Calculated properties

We ran r2SCAN+rVV10 with HSE06 band edges on hexagonal ZnO(10-10) with an orthorhombic BaCO3(001) overlayer and found that its valence band lineup (BaCO3 measured from ZnO) is -1.70 eV and its conduction band lineup (BaCO3 measured from ZnO) is 2.04 eV.

When cubic NiAl(110) covered by hexagonal WC(10-10) is calculated with r2SCAN+rVV10, the interface separation energy is 3.85 J m-2, the d_min (film–substrate) is 1.87 Å and the work function of WC minus that of NiAl is 0.51 eV.

When rhombohedral AgInO2(01-12) covered by cubic TmMg(100) is calculated with r2SCAN+rVV10 (remark: this method failed a lab check: work of separation), the interface separation energy is 5.60 J m-2.

We ran dielectric-dependent PBE0 on a-Al0.6Si0.4O1.7/ML MoS2 (remark: a learned potential made the glass; this method failed its lab check) and found that its calculated energy gap of the insulator is 8.139 eV.

When cubic LaAlO3(100) with a cubic YN(100) overlayer is calculated with r2SCAN+rVV10 with HSE06 band edges, the valence band lineup (YN measured from LaAlO3) is 3.02 eV and the conduction band lineup (YN measured from LaAlO3) is -0.78 eV.

When cubic TiN(100) covered by cubic MgAl2O4(100) is calculated with r2SCAN+rVV10 (remark: this method missed its lab check), the zero-frequency relative permittivity of the film's bulk crystal in the out-of-plane direction is 7.88 and the optical permittivity ε_opt of the film material (bulk crystal, along the film normal) is 2.94.

We ran r2SCAN on the ScNi2–H-terminated diamond(110) interface and found that its interfacial energy is 0.80 J m-2.

We ran HSE06+SOC on the AlAs0.3125P0.5Sb0.1875–InxGa1−xP (x = 0.5) heterointerface on GaAs(001) and found that its conduction band lineup (In0.5Ga0.5P measured from AlAs0.3125P0.5Sb0.1875) is 0.227 eV, its valence band lineup (AlAs0.3125P0.5Sb0.1875 measured from In0.5Ga0.5P) is 0.106 eV, its calculated bandgap of AlAs0.3125P0.5Sb0.1875 is 1.608 eV and its calculated bandgap of In0.5Ga0.5P is 1.940 eV.

We ran r2SCAN+rVV10 with HSE06 band edges on cubic InP(110) with a rhombohedral KNdTe2(10-11) overlayer (remark: 4f levels left out) and found that its valence band lineup (KNdTe2 measured from InP) is 0.26 eV and its conduction band lineup (KNdTe2 measured from InP) is 0.46 eV.

We ran HSE06+SOC on the CdS1−xTex (x = 0.25)–GaSb heterointerface on GaSb(110) (remark: this method failed a lab check: barrier for electrons) and found that its conduction band lineup (GaSb measured from CdS0.75Te0.25) is 0.596 eV.

We ran r2SCAN on F_i at the CoSi2(001)/Si0.5Ge0.5(001) interface (1.62 × 10¹⁴ atoms per square centimeter) (remark: another sort of site lies lower; a lone dopant may differ; an idealized interface; this method failed its lab check) and found that its Schottky barrier height change for electrons relative to the clean interface is -0.06 eV.

When the LaRh3–AlN(10-10) interface is calculated with r2SCAN with HSE06 band edges (remark: this method failed its lab check), the Schottky barrier to the conduction band is 3.01 eV and the Schottky barrier to the valence band is 2.59 eV.